DFT results

Calculations on the strontium nickel silicide SrNiSi3 in I4mm, No. 107 with r2SCAN yield a shear modulus of 63 GPa and a Young's modulus of 155 GPa.

Calculations on pyrite-type GeN2 in Pa-3, No. 205 with r2SCAN+rVV10 yield a shear modulus of 254 GPa and a Young's modulus of 585 GPa.

Calculations on Eu2Mo3O12 in C2/c with r2SCAN yield a shear modulus of 31 GPa and a Young's modulus of 80 GPa.

With r2SCAN+U+rVV10, we obtain for the strontium manganese fluoride SrMn2F6 in P-31m, No. 162 a shear modulus of 23 GPa and a Young's modulus of 61 GPa.